Computed values

compound	space group	theory	result
monoclinic Au₃Ag₂Mg₄	C2/m	r2SCAN meta-GGA	second-order elastic constant C46 -25.3 GPa
Cu4Au3Zn	Immm	r2SCAN meta-GGA	second-order elastic constant C44 56.1 GPa; second-order elastic constant C55 51.2 GPa; second-order elastic constant C66 66.0 GPa